Simulation summary

Q: What does PBE0-D3(BJ)/SMD//B3LYP-D4 give for Si(SiH3)3-F + H2O (aqueous Si-F cleavage assisted by HF, cluster model of halogen-etched Si) (microsolvated by 3 extra waters, 1 mol/L etchant, direct reaction without forming an adduct, not the most favorable path found) (remark: this method missed its lab check)?
A: The ΔG‡(25 °C, largest rise from reactants or any earlier minimum) is 78.5 kJ mol⁻¹.

Task: estimate the r2SCAN-D4/SMD//B3LYP-D4 result for HCl-mediated Si–N bond cleavage in the Si(NH2)3-NHSiH3 cluster model of SiN_x in water (1 mol dm⁻³ preassociated etchant, 3 further water molecules treated explicitly, direct adduct-free route, not the lowest-lying one located) (remark: this method missed its lab check; ωB97M-V's Si-N barriers are far below those from measured etch rates).
Answer: ΔG‡(25 °C, largest rise from reactants or any earlier minimum) 141.6 kJ mol⁻¹

Task: estimate the LC-ωPBE-D3(BJ)/SMD//B3LYP-D4 result for the aqueous cleavage of the B-O bond of B(OH)2-OSi(OH)3 (a cluster model of borosilicate glass) by HF with HCl (3 further explicit waters, etchant at 1 mol/L, its parts already together, associative path) (remark: this method missed its lab check).
Answer: ΔG‡(25 °C, largest rise from reactants or any earlier minimum) 38.9 kJ mol⁻¹ and log10 of the Eyring rate constant per bond (s⁻¹) at 25 °C and 1 M preassociated etchant 6.0

Task: estimate the r2SCAN-D4/SMD//B3LYP-D4 result for the rupture of the silicon-silicon bond of SiH2-SiH2 by the aqueous OH⁻ anion in the SiH2(SiH2)5 ring used to model amorphous silicon (3 additional explicit H₂O, etchant at 1 mol L⁻¹, associative reaction path) (remark: this method missed its lab check).
Answer: ΔG‡(25 °C, largest rise from reactants or any earlier minimum) 53.0 kJ mol⁻¹ and decadic logarithm of the Eyring–Polanyi rate per bond in s⁻¹ at 25 °C with etchant at 1 mol dm⁻³ 3.5

Task: estimate the PBE0-D3(BJ)/SMD//B3LYP-D4 result for the aqueous oxidation of the Ge-Si bond of Ge(OSiH3)2(SiH3)-SiH3 (a cluster model of SiGe under its native oxide) by HO2⁻ (3 further explicit waters, etchant at 1 mol/L, multistep oxidation) (remark: this method missed its lab check; ωB97M-V's barriers for Ge and SiGe are far above those from measured etch rates).
Answer: ΔG‡(25 °C, largest rise from reactants or any earlier minimum) 28.0 kJ mol⁻¹ and decadic logarithm of the Eyring–Polanyi rate per bond in s⁻¹ at 25 °C with etchant at 1 mol dm⁻³ 7.9

Task: estimate the r2SCAN-D4/SMD//B3LYP-D4 result for the aqueous oxidation of the Si-Si bond of Si(OH)-Si under the dimer of a nine-atom cage cut from Si(100) and capped with H (a cluster model of silicon) by peracetic acid (multistep oxidation in 1 M etchant with 3 extra explicit solvent waters) (remark: this method missed its lab check).
Answer: ΔG‡(25 °C, largest rise from reactants or any earlier minimum) 60.3 kJ mol⁻¹ and decadic logarithm of the Eyring–Polanyi rate per bond in s⁻¹ at 25 °C with etchant at 1 mol dm⁻³ 2.2

Task: estimate the LC-ωPBE-D3(BJ)/SMD//B3LYP-D4 result for Si–Si bond cleavage in the silicon cluster model Si(SiH3)2(OH)-SiH3 by HF2⁻ in the presence of NH4⁺ in aqueous solution (associative mechanism, not the lowest pathway located, 3 additional explicit waters, preformed etchant complex at 1 mol/L) (remark: this method missed its lab check; rough, as a constrained structure stands in for a saddle).
Answer: ΔG‡(25 °C, largest rise from reactants or any earlier minimum) 99.5 kJ mol⁻¹

Q: What does PBE0-D3(BJ)/SMD//B3LYP-D4 give for the aqueous cleavage of the Si-H bond of SiH(SiH3)2-H (a cluster model of silicon) by OH⁻ with N(CH3)4⁺ (associative mechanism, not the lowest pathway located, 3 additional explicit waters, preformed etchant complex at 1 mol/L) (remark: this method missed its lab check)?
A: The ΔG‡(25 °C, largest rise from reactants or any earlier minimum) is 76.2 kJ mol⁻¹.

Task: estimate the PBE0-D3(BJ)/SMD//B3LYP-D4 result for aq. HO2⁻ oxidation of Si(SiH3)2(OH)-SiH3 (Si-Si bond, Si cluster model) (multistep oxidation in 1 M etchant with 3 extra explicit solvent waters) (remark: this method missed its lab check).
Answer: ΔG‡(25 °C, largest rise from reactants or any earlier minimum) 41.8 kJ mol⁻¹ and decadic logarithm of the Eyring–Polanyi rate per bond in s⁻¹ at 25 °C with etchant at 1 mol dm⁻³ 5.5

Task: estimate the ωB97M-V/C-PCM//B3LYP-D4 result for the NH3-assisted aqueous-phase reaction Ge(GeH3)(OH)2-GeH3 + H2O (Ge–Ge cleavage, Ge cluster model) (3 additional explicit H₂O, etchant at 1 mol L⁻¹, associative reaction path) (remark: this method missed its lab check; ωB97M-V's barriers for Ge and SiGe are far above those from measured etch rates).
Answer: ΔG‡(25 °C, largest rise from reactants or any earlier minimum) 98.3 kJ mol⁻¹ and decadic logarithm of the Eyring–Polanyi rate per bond in s⁻¹ at 25 °C with etchant at 1 mol dm⁻³ -4.4

Task: estimate the ωB97M-V/C-PCM//B3LYP-D4 result for the aqueous cleavage of the Si-O bond of Si(CH2Cl)(OH)2-OSiH3 (a cluster model of a low-k film or a silane's monolayer) by F⁻ (3 additional explicit H₂O, etchant at 1 mol L⁻¹, associative reaction path) (remark: this method missed its lab check).
Answer: ΔG‡(25 °C, largest rise from reactants or any earlier minimum) 56.0 kJ mol⁻¹ and decadic logarithm of the Eyring–Polanyi rate per bond in s⁻¹ at 25 °C with etchant at 1 mol dm⁻³ 3.0

Q: What does LC-ωPBE-D3(BJ)/SMD//B3LYP-D4 give for the aqueous cleavage of the Si-O bond of Si(OPO(OH)2)(OSiH3)2-OSiH3 (a cluster model of SiO2) by OH⁻ (3 additional explicit H₂O, etchant at 1 mol L⁻¹, associative reaction path) (remark: this method missed its lab check)?
A: The ΔG‡(25 °C, largest rise from reactants or any earlier minimum) is 41.3 kJ mol⁻¹ and the decadic logarithm of the Eyring–Polanyi rate per bond in s⁻¹ at 25 °C with etchant at 1 mol dm⁻³ is 5.6.